Task: estimate the r²SCAN+D3(BJ) result for TiZrHfTe6 [Cm].
Answer: ΔEf -0.95 eV atom⁻¹

Q: What does hybrid DFT (HSE06) give for GaHg2CsTe4 [I222]?
A: The ΔEf is -0.55 eV atom⁻¹.

Q: What does SevenNet-0 (machine-learned potential) give for ZnMg4S4Se [R3m]?
A: The ΔEf is -1.27 eV atom⁻¹.

Task: estimate the PET-MAD-S 1.6 (machine-learned potential) result for AgBaN [C2/c] (-1.2% [010] uniaxial strain).
Answer: average volume per atom 22.6 Å³/atom

Q: What does MS2 give for Hg2Zn2SSe2Te [Amm2] (remark: doubtful: it includes the strain energy of another functional's geometry)?
A: The ΔEf is -0.34 eV atom⁻¹.

Task: estimate the DFT (r2SCAN) result for Pb2AcNaS4 [Cccm].
Answer: ΔEf -1.39 eV atom⁻¹

Q: What does r²SCAN+D3(BJ)-ATM give for V2RbS2O [P4/mmm]?
A: The average volume per atom is 18.5 Å³/atom.

Q: What does DFT (LDA) give for MgGeS2 [P4/mmm]?
A: The average volume per atom is 17.8 Å³/atom.

Q: What does DFT (r2SCAN) give for Co2YSi2 [I4/mmm]?
A: The average volume per atom is 14.4 Å³/atom.

Task: estimate the DFT (PBEsol) result for Li4Zn5 [I4/mmm].
Answer: ΔEf -0.14 eV atom⁻¹

Q: What does SevenNet-0 (machine-learned potential) give for W3GaC2 [P63/mmc] (remark: doubtful: it relaxed to a cell whose proportions differ from the given one's by over 8%)?
A: The ΔEf is 0.07 eV atom⁻¹.

Q: What does DFT (r2SCAN) give for Al5Ni2Pt2Ru [P4mm]?
A: The density of states N(E) averaged over approximately EF ± 0.2 eV is 0.357 states/eV per atom.

Task: estimate the PET-OMat-S (machine-learned potential) result for Pt5Mo [P4/mmm].
Answer: ΔEf -0.18 eV atom⁻¹

Task: estimate the DFT (r2SCAN) result for AuIr2Zr [P4/mmm] (-1% [001] uniaxial strain).
Answer: density of states N(E) averaged over approximately EF ± 0.2 eV 0.719 states/eV per atom, average Fermi velocity 3.528 10⁵ m/s, strain energy per atom 1.097 meV per atom and σ_uniaxial (tensile > 0) -2.408 GPa

Task: estimate the BEEF-vdW result for MoTa2Si5C8 [R3m] (remark: doubtful: it includes the strain energy of another functional's geometry).
Answer: ΔEf 0.05 eV atom⁻¹

Task: estimate the DFT (r2SCAN) result for Ge2Hg2STe3 [P4/mmm].
Answer: calculated band gap 0.00 eV

Task: estimate the PET-OMAD-S (machine-learned potential) result for Au7PdCu [P-31m].
Answer: bulk modulus B0 166 GPa

Task: estimate the hybrid DFT (HSE06) result for Ta2Ir5RuGe4 [I4/mmm] (on the lattice of Ta2Ir5RuSi4) (remark: doubtful).
Answer: density of states N(E) averaged over approximately EF ± 0.4 eV 0.255 states/eV per atom

Q: What does hybrid DFT (HSE06) give for Bi4MgO8 [P-1]?
A: The ΔEf is -1.25 eV atom⁻¹.

Task: estimate the vdW-DF-C09 result for VMg2O3 [Immm].
Answer: net spin moment 0.00 μB per atom

Q: What does hybrid DFT (HSE06) give for MgPb3Se4 [R-3m] (-1.5% [1-100] uniaxial strain)?
A: The calculated min. direct gap is 0.945 eV.

Q: What does DFT (r2SCAN) give for Rh9CrV2 [P4/mmm]?
A: The bulk modulus B0 is 260 GPa.

Q: What does TM give for A-type Y2O3 [P-3m1] (-3.6% [1-100] uniaxial strain)?
A: The conduction-band effective mass is 0.81 mₑ.

Task: estimate the BEEF-vdW result for NbO [I-4m2].
Answer: density of states N(E) averaged over approximately EF ± 0.4 eV 0.684 states/eV per atom